compound & space group & case & theory & remark & result \\
\hline
alpha-Al2O3 & R-3c & platinum-on-aluminum substitution, charge -2, spin 1/2, about C1 symmetry, nucleus: Al with 6 O at 1.86 to 1.97 Å, 4.59 Å from the atom with the most spin & HSE06 hybrid DFT & this charge is never the stable one; the isotropic part lacks core polarization & ²⁷Al isotropic hyperfine coupling constant 6.38 MHz; ²⁷Al anisotropic hyperfine constant b (A∥ = a + 2b) 0.56 MHz \\
Nb & Im-3m & vacant Nb lattice site at the 1/2⟨111⟩ pure screw dislocation, Burgers vector 1/2⟨111⟩, line along ⟨111⟩, one defect per 8.5 Å of line & r2SCAN on PBEsol geometries & this method missed its lab check in other metals & defect–dislocation binding energy, positive for attraction 0.54 eV \\
cleavage of the Si–N bond in the oxynitride cluster model Si(OSiH3)3–NHSiH3 of silicon oxynitride by F⁻ and NH4⁺ in water & - & 3 further explicit waters, etchant at 1 mol/L, its parts already together, associative path & r2SCAN-D4/SMD//B3LYP-D4 & this method missed its lab check; ωB97M-V's Si-N barriers are far below those from measured etch rates & ΔG‡ at 25 °C (maximum rise in G from the reactants or any prior minimum) 48.4 kJ/mol; log10 of the pseudo-first-order Eyring rate constant per bond in s⁻¹ at 25 °C and 1 mol/L preassociated etchant 4.3 \\
O-deficient, C-doped monoclinic Hf0.5Zr0.5O2 (P21/c), 3.12% of anion sites holding C and 3.12% of O sites empty for charge neutrality & - & stress-free, one quasi-random Hf16Zr16C2O60 cell & DFT (PBEsol) & - & mean static k value at fixed strain 19.4; smallest principal value of ε_r^S (static) 16.9; ε_2^S (static, ε_1^S ≤ ε_2^S ≤ ε_3^S, principal values) 20.3; ε_max^S (static, largest principal value) 21.1 \\
amorphous Ir45Ta55 with one added Ge atom & - & relaxed from the largest voids, mean over sites & r2SCAN meta-GGA & a learned potential made the glass & net Bader charge on Ge in the relaxed resting position -0.32 e; Bader atomic volume of Ge in the relaxed resting position 15.0 Å³; magnetic moment on Ge at its relaxed site 0 Bohr magnetons; relaxed NN distance around Ge 2.45 angstrom \\
the reaction Al(CH3)2Cl* → Al(CH3)2* + Cl* on Al-terminated γ-TiAl(110) precovered with 7.3 Br per nm² & - & 1.37 nm² cell & harmonic transition-state theory on optB88-vdW//rev-vdW-DF2 & the same calculation in rev-vdW-DF2 missed its lab check on clean surfaces' barriers; the layer has a lower arrangement that the search missed; the surface itself rearranges; may include a further rebuilding of the surface; any barrier to entering the layer is left out; may be too fast, as any rise to the separated fragments isn't counted & log10(reaction probability per collision from the gas) at 300 °C, site blocking by the layer ignored -0.1 \\
N2H4* → NH2NH* + H* on Ir(211) precovered with 1.8 CH2CHCH2/nm² & - & 1.09 nm² cell & rev-vdW-DF2 & this method missed its lab check on clean surfaces' barriers; any barrier to entering the layer is left out & E_TS − E(gas-phase reactant) -1.03 eV \\
gaseous SnCl(OMe) & - & name: chloro(methoxo)tin & binary-encounter-Bethe (BEB) theory on G0W0 levels//ωB97X-D3(BJ) & not checked against measurements & total ionization cross section at an incident electron energy of 12 eV 0.609 Å²; total ionization cross section at an incident electron energy of 15 eV 2.30 Å²; total ionization cross section at an incident electron energy of 20 eV 5.29 Å²; total ionization cross section at an incident electron energy of 30 eV 9.18 Å²; total ionization cross section at an incident electron energy of 50 eV 12.1 Å²; total ionization cross section at an incident electron energy of 70 eV 12.5 Å² \\
bare Co(0001) & - & band of the skeletal bend at CH bonded to two C and Co (the higher in wavenumber of 2 such; 2 modes per cell) at the reacting site after the step aniline → NHPh* + H* (aniline dissociates at a bond to H), 0.8 nm² cell & r2SCAN+rVV10 & the product may have lower forms & share of the assigned vibration in the band 34 % \\
bare TiN(100) & - & surface Ti atom (bonded to 5 N, and to Cl of the adsorbate; 0.1 Å above the adsorbate-free surface's top heavy atom) beside the adsorbed product of the step TaCl5 → TaCl4* + Cl*, coverage 0.86 per nm² & r2SCAN ΔSCF on r2SCAN+rVV10 geometries & its lab check passed, but had no case like this; the product may have lower forms & Ti 2p3/2 core-level shift with respect to the substrate line 0.55 eV; Ti 2p3/2 BE shift from the substrate line (initial-state part only) 0.62 eV; screening component of the substrate-referenced titanium 2p3/2 binding-energy shift -0.07 eV \\
hafnium zirconium oxide HfZrO4 & Pc & aluminum-on-zirconium substitution adjacent to a tantalum-on-hafnium substitution, an ordered alloy, in its lowest form at each charge & HSE06 hybrid DFT & not checked against measurements & ΔE_f (q = -2, E_F = E_VBM) at a hydrostatic volume change ΔV/V_0 = -1.5% 15 meV; ΔE_f (q = -2, E_F = E_VBM) at a hydrostatic volume change ΔV/V_0 = +1.5% -26 meV; formation energy at -2% (001) biaxial strain relative to the unstrained crystal, charge state -2, Fermi level at the valence band maximum -72 meV; formation energy at +2% (001) biaxial strain relative to the unstrained crystal, charge state -2, Fermi level at the valence band maximum -114 meV; change in defect formation energy at -1% strain under uniaxial stress along [100], charge state -2, Fermi level at the VBM -13 meV; change in defect formation energy at +1% strain under uniaxial stress along [100], charge state -2, Fermi level at the VBM -10 meV \\
a-InGaZnO (In:Ga:Zn = 5:1:3) & - & Zn atom (bonded to 4 O; 2.48 Å from the defect) at interstitial H (charge -1; as H on metal; nearest metals Zn at 1.7 Å, In at 1.9 Å, Zn at 2.5 Å, Ga at 2.9 Å and In at 3.2 Å) & LAK on r2SCAN geometries & such values missed their lab check; a learned potential made the glass; usually not the lowest form at this charge & C_Q(⁶⁷Zn) -24.0 MHz \\
AlH(acac)(a) → AlH(a) + acac(a) on platinum(111) & - & acac: acetylacetonate & r2SCAN+rVV10//rev-vdW-DF2 & the same calculation in rev-vdW-DF2 missed its lab check; a pose with a barely broken bond is lower; DFT didn't follow the whole path & intrinsic activation energy of the surface step, from the adsorbed reactant 1.38 eV \\
MgZnO2 (Pmc21) with Mo on 12.5% of the Mg sites (2.6×10²¹ cm⁻³) & - & ordered alloy, periodic array of neutral dopants, at the undoped r2SCAN lattice, site symmetry 1, no spin-orbit coupling & LAK on r2SCAN geometries & not checked against measurements; the host is distorted throughout the cell; another form is close in energy, and other methods may prefer it & calculated mean energy of the majority-spin Mo d level in the gap above the valence band edge 1.94 eV; calculated lower edge of the majority-spin in-gap Mo d band relative to the VBM 1.65 eV; calculated E_top of the majority-spin Mo d gap level − E_VBM 2.33 eV; occupancy of the majority-spin Mo d-like gap state 100 %; Mo contribution to the Mo d level within the band gap, majority-spin channel 63 % \\
(2×2)-O/Ru(0001), 0.25 ML in hcp hollow sites & - & band of the C-H stretch of CH3 bonded to N (the 4th highest in wavenumber of 4 such; one mode per cell) at the reacting site after the step Hf(NMe2)4 → Hf(NMe2)3* + NMe2*, 1.0 nm² cell & r2SCAN+rVV10 & such values missed their lab check in r2SCAN+rVV10; the product may have lower forms & harm. freq. 2715 cm⁻¹; anharmonicity-corrected wavenumber (Morse model) 2582 cm⁻¹; ν̃_harm with H replaced by ²H 1978 cm⁻¹ \\
cubic Y2O3 & Ia-3 & germanium-on-yttrium substitution adjacent to a germanium-on-yttrium substitution, charge +1, spin 1/2, on the Y site with 6 O at a mean 2.28 Å and the Y site with 6 O at a mean 2.28 Å, about C1 symmetry, nucleus: Ge with 3 O at 1.82 to 1.89 Å, part of the defect and with the most spin & HSE06 hybrid DFT & this charge is never the stable one; the isotropic part lacks core polarization & ⁷³Ge hyperfine principal value A_1 (ordered by increasing magnitude) -779 MHz; germanium-73 hyperfine tensor eigenvalue with the middle absolute value -780 MHz; ⁷³Ge A-tensor eigenvalue of largest magnitude -830 MHz \\
tantalum phosphide TaP & I41md & freestanding 0.57-nm-thick (001)-oriented thin film, 4 atomic layers, unlike faces with the top one Ta-terminated, with 9 O atoms/nm² adsorbed in an ordered layer on the top face & PBEsol + non-self-consistent spin-orbit coupling on rescaled r2SCAN geometries & - & N(E_F) per atom of the conductor 0.336 states/(eV atom) \\
bare monoclinic ZrO2(001) substrate & - & ordered monolayer of the sulfonic acid C10H5F17O3S (R-SO3H → RSO3* + H*, R = 1H,1H,2H,2H-perfluorodecyl, H* on a surface anion) & optB88-vdW on rev-vdW-DF2 geometries & this kind of calculation missed its lab check; at one density or more, includes a rearrangement of the surface & surface density that minimises the energy per adsorbed molecule (1.86, 2.48 and 3.73 compared) 3.73 molecules/nm² \\
amorphous In-Zn oxide (In:Zn = 1:3) & - & In atom (bonded to 5 O; 3.64 Å from the defect) at an O vacancy holding one H (charge +1; as H on metal; the missing O was bonded to 3 In and 1 Zn; nearest metals In at 2.0 Å, In at 2.3 Å, Zn at 2.6 Å, In at 2.7 Å and In at 3.6 Å) & LAK on r2SCAN geometries & such values missed their lab check, which had only other elements; a learned potential made the glass & ¹¹⁵In quadrupolar coupling constant C_Q 308 MHz \\
a-InGaZnO (In:Ga:Zn = 1:4:1) & - & Ga atom (bonded to 4 O; 3.79 Å from the defect) at an O vacancy holding two H (charge +2; as one H on metal and a hydroxyl; the missing O was bonded to 2 Ga and 1 Zn; nearest metals Ga at 1.9 Å, Ga at 2.2 Å, Zn at 2.6 Å, Ga at 3.0 Å and Ga at 3.6 Å) & HSE06 on r2SCAN geometries & such values missed their lab check; a learned potential made the glass & ⁷¹Ga quadrupolar coupling constant C_Q -20.2 MHz \\
BN & F-43m & carbon-on-boron substitution adjacent to a hydrogen interstitial, charge +1, spin 1/2, about C3v symmetry, nucleus: C with 1 H at 1.27 Å and 3 N at 1.44 Å, part of the defect and with the most spin & r2SCAN on HSE06 geometries & - & local spin population from Voronoi analysis 0.462 electrons \\
TiN(001)/a-ZrO2/TiN(001) MIM structure with 5.2 added oxygen atoms per nm² & - & O atom (bonded to 2 Zr at 1.96 to 2.11 Å with an angle of 120°; 1.4 Å from the defect's centre; 4.3 Å into the amorphous ZrO2 from the electrode's outer plane) at an O vacancy (4.1 Å into the amorphous ZrO2 from the electrode's outer plane) in a stack & PBEsol ΔSCF on r2SCAN geometries & atoms' shifts narrowly missed their lab check; one small model of the interface; includes a wider rearrangement of the stack; atoms move off their sites; a lower structure may be missing & O 1s core-level shift relative to the same atom in the defect-free structure 0.34 eV; initial-state term of ΔE_B(O 1s) relative to the same atom in the defect-free model 0.45 eV; final-state contribution to the O 1s core-level shift relative to the same atom without the defect -0.11 eV \\
adsorbed Co(CO)2 on CoAl(110) (mixed Al/Co termination, AlCl precoverage 5.5 nm⁻²) & - & 0.91 nm² cell & rev-vdW-DF2 & the layer rearranges into a higher form than its reference, and a lower one may exist & minimum adsorbate–surface Co–Al distance 2.41 angstrom; shortest Co(adsorbate)–Co(surface) bond length 2.55 angstrom; minimum adsorbate–surface C–Co distance 1.86 angstrom; max. Co-C bond length (adsorbate) 1.97 angstrom; max. C-O bond length (adsorbate) 1.18 angstrom \\
pristine (111) facet of Rh & - & ordered monolayer of the phosphonic acid C6H7O3P (R-PO(OH)2 → RPO3* + H2, R = phenyl), 4.02 molecules per nm², 2 per cell & r2SCAN+rVV10 on rev-vdW-DF2 geometries & not checked against measurements & monolayer formation energy per molecule from the uncoated substrate and the vapor (negative values favorable) -1.44 eV; work function of the surface without the monolayer 5.25 eV \\
gallium zinc oxide (amorphous, 1 Ga per 1 Zn) & - & O atom (bonded to 2 Ga and 1 Zn; 2.97 Å from the defect) at interstitial H (charge -1; as a hydroxyl; nearest metals Ga at 2.3 Å, Zn at 2.4 Å, Zn at 2.6 Å, Zn at 2.7 Å and Zn at 2.9 Å) & r2SCAN meta-GGA & such values missed their lab check; a learned potential made the glass; metals trap two of the electrons & ¹⁷O quadrupole coupling constant (C_Q) 4.79 MHz; η_Q 0.74 \\
C & Fd-3m & substitutional boron dopant adjacent to interstitial carbon, charge 0, spin 1/2, about Cs symmetry & PBEsol on HSE06 geometries & - & sum of B atomic spin populations 0.01 electrons; sum of C atomic spin populations 0.99 electrons \\
4H-SiC & - & scandium-on-silicon substitution adjacent to a vanadium-on-silicon substitution, on the quasi-cubic site of Si and the quasi-cubic site of Si, net spin 1 μB at charge -1 and 2 μB at charge -2 & HSE06 + one-dimensional multiphonon theory & the pair isn't bound at some charges; such values missed their lab check badly, and real capture can be far faster & electron capture cross section by direct multiphonon emission at 300 K for the defect in charge state -1 7e-18 cm²; electron capture cross section by direct multiphonon emission at 150 K for the defect in charge state -1 2.1e-18 cm²; electron capture cross section by direct multiphonon emission at 450 K for the defect in charge state -1 1.1e-17 cm²; C_n (300 K, direct multiphonon capture, defect charge q = -1 before capture) 1.4e-10 cm³/s; activation energy of the electron capture cross-section near 300 K, charge state -1 0.04 eV \\
product complex (PC) for the ligand exchange MoH(O)2Cl(g) + AlH3(g) → MoH2(O)2(g) + AlH2Cl(g) & - & singlet & ωB97X-D3(BJ) & - & d(Al–Cl) for the bond formed by the reaction 2.41 angstrom; MBO of the Al–Cl bond that forms in the reaction 0.46 \\
α-cristobalite SiO2(101) with a surface NH2 density of 4.9 nm⁻² & - & N atom (in C6H18N3Sn; bonded to 2 C and Sn; one of 3 alike) of the adsorbed product of the step N-H* + Sn(NMe2)4 → N-Sn(NMe2)3* + HNMe2, coverage 0.61 per nm² & r2SCAN on r2SCAN+rVV10 geometries & one of several forms of this termination; the surface is metastable, as it has a lower form; the product may have lower forms & atoms-in-molecules (AIM) charge on N in the ground state -1.27 e; final-state Bader charge of N, including the core-hole charge -1.18 e; number of electrons gained by the adsorbate on core-hole formation from Bader analysis, which overestimates the charge transfer 0.13; full span of initial-state N 1s XPS shifts within the set of like atoms (highest − lowest) 0.18 eV \\
diamond cubic Si & Fd-3m & substitutional platinum dopant adjacent to a substitutional tellurium dopant, charge +1, spin 1/2, about Cs symmetry, nucleus: Si with 4 Si at 2.35 to 2.37 Å, 5.97 Å from the atom with the most spin, mean of 2 alike & HSE06 hybrid DFT & the isotropic part lacks core polarization & A_iso(²⁹Si) -17.6 MHz; ²⁹Si anisotropic HFCC A_aniso (A∥ = A_iso + 2A_aniso) -2.74 MHz \\
B–O bond cleavage in B(OH)2-OSi(OH)3 (a borosilicate glass cluster model) by HF in aqueous solution & - & 4 further explicit waters, etchant at 1 mol/L, associative path & ωB97M-V/C-PCM//B3LYP-D4 & this method missed its lab check & complexation free energy at 25 °C (reactant complex minus separated reactants) 29.6 kJ/mol; ΔG of TS1 for B-F bond formation at 25 °C with respect to the separate reactants 56.7 kJ/mol; free energy of intermediate 1 (adduct) at 25 °C with respect to the separated reactants 28.1 kJ/mol; Gibbs free energy of the second transition state (H transfer) relative to the separated reactants at 25 °C 41.5 kJ/mol; ΔG(separated reactants → adduct Int2) at 25 °C 33.6 kJ/mol; TS3 free energy vs. free reactants (B-O bond rupture, 25 °C) 38.1 kJ/mol \\
activated complex for nitrogen diffusion into the (010) face of NiSi terminated by nickel and silicon & - & axes b < a < c, the most weakly bound atom of an adsorbed layer of 10.4 N atoms/nm² (6 per cell), with the others left on the surface, between its most stable site on the surface and that up to 2.15 Å deep & rev-vdW-DF2 & the saddle leads to a state with a displaced host atom & h_N above the clean-surface top atomic plane -0.96 angstrom; minimum N–Si interatomic distance 1.73 angstrom; minimum N–Ni interatomic distance 1.87 angstrom; shortest distance from this nitrogen atom to another nitrogen atom of the layer 2.53 angstrom; net Bader charge of N -1.91 e \\